First-principles data

crystal, system, theory, remark, initial-state In 1s binding-energy shift (relative to its element's mean in the defect-free film) [eV], initial-state In 1s binding-energy shift (relative to the same atom without the defect) [eV]
InGaZnO4 in a low-density amorphous state at 5.53 g/cm³, "In atom (bonded to 6 O; 3.85 Å from the defect) at an O vacancy holding one H (charge -1; as H on metal; the missing O was bonded to 1 In and 2 Ga; nearest metals Ga at 1.6 Å, In at 2.3 Å, Ga at 2.6 Å, Zn at 3.5 Å and Ga at 3.5 Å)", DFT (r2SCAN), "not checked against measurements; a learned potential made the glass; metals trap two of the electrons, and in HSE06 such forms are almost never as stable as charge +1; includes a lasting rearrangement of the glass; without the cell's charged background, about 0.2 eV higher per unit of positive charge; with the core hole its sign may differ", -0.10, 0.00